crystal & space group & system & method & remark & result \\
\hline
TaVGe & Imma & -2.4% uniaxial strain along [100], other dimensions held & DFT-r2SCAN & - & mean NN distance 2.594 angstrom; distance from germanium to the closest atom in its first coordination shell 2.495 angstrom; maximum first-shell bond length around germanium 2.938 angstrom \\
MnFe6Co & P4/mmm & +1.5% uniaxial strain along [001], other dimensions held & DFT-PBEsol & - & mean NN distance 2.424 angstrom; distance from cobalt to the closest atom in its first coordination shell 2.431 angstrom; maximum first-shell bond length around cobalt 2.431 angstrom \\
Ni7Pt & P4/mmm & on the lattice of Fe7Pt & DFT-PBEsol & - & mean NN distance 2.455 angstrom; mean distance between the Ni site and its first-shell neighbors 2.594 angstrom \\
CsRb2RhO4 & I-4m2 & -3% uniaxial strain along [001], other dimensions held & DFT-HSE06 & - & mean NN distance 2.262 angstrom; distance from oxygen to the closest atom in its first coordination shell 1.836 angstrom; maximum first-shell bond length around oxygen 1.836 angstrom \\
FeGa & Pm-3m & on the lattice of AgGa & DFT-r2SCAN & - & mean NN distance 2.824 angstrom; mean distance between the iron site and the 8 closest atoms 2.824 angstrom \\
delafossite AgAlO2 & R-3m & +1.5% uniaxial strain along [11-20], other dimensions held & DFT-HSE06 & - & mean NN distance 1.964 angstrom; distance from oxygen to the closest atom in its first coordination shell 1.918 angstrom; maximum first-shell bond length around oxygen 2.105 angstrom \\
Mg2Al2Se5 & P-3m1 & +1.5% shear strain between [1-100] and [0001] & HSE06+D3 & - & mean NN distance 2.450 angstrom; distance from aluminum to the closest atom in its first coordination shell 2.281 angstrom; maximum first-shell bond length around aluminum 2.464 angstrom \\
CrC & I41/amd & on the lattice of CrB & DFT-PBEsol & doubtful: a control may not isolate what it is meant to, or may not be quite as described & mean NN distance 1.908 angstrom; mean distance between the carbon site and the 2 closest atoms 1.979 angstrom \\
ordered Hg0.5Cd0.5Te & R3m & on the lattice of PbCdTe2 & DFT-r2SCAN & - & mean NN distance 2.838 angstrom; mean distance between the mercury site and the 4 closest atoms 3.007 angstrom \\
Ta3Sn & Pm-3n & +2% biaxial strain in the (110) plane, other dimensions held & DFT-r2SCAN & - & mean NN distance 2.755 angstrom; distance from tin to the closest atom in its first coordination shell 2.993 angstrom; maximum first-shell bond length around tin 3.012 angstrom \\
CdIn2Se4 & P-42m & on the lattice of MgIn2Se4 & DFT-PBEsol & - & mean NN distance 2.608 angstrom; mean distance between the cadmium site and the 4 closest atoms 2.631 angstrom \\
Mg2CdBN3 & P6_3/mmc & on the lattice of Mg2ZnBN3 & DFT-PBEsol & - & mean NN distance 1.739 angstrom; mean distance between the cadmium site and the 3 closest atoms 1.984 angstrom \\
In2Al3PAs4 & Imm2 & +3% biaxial strain in the (001) plane, other dimensions held & DFT-PBEsol & - & mean NN distance 2.527 angstrom; distance from aluminum to the closest atom in its first coordination shell 2.458 angstrom; maximum first-shell bond length around aluminum 2.530 angstrom \\
Fe5CoPt4 & Cmmm & on the lattice of Fe5CoNi4 & DFT-PBEsol & - & mean NN distance 2.429 angstrom; mean distance between the platinum site and the 12 closest atoms 2.494 angstrom \\
Pd6NiSn & P4/mmm & on the lattice of Pd6NiGa & DFT-r2SCAN & - & mean NN distance 2.690 angstrom; mean distance between the tin site and the 12 closest atoms 2.745 angstrom \\
Li2Al2SiS6 & Cc & on the lattice of Li2Ga2SiS6 & DFT-HSE06 & - & mean NN distance 2.238 angstrom; mean distance between the aluminum site and the 4 closest atoms 2.284 angstrom \\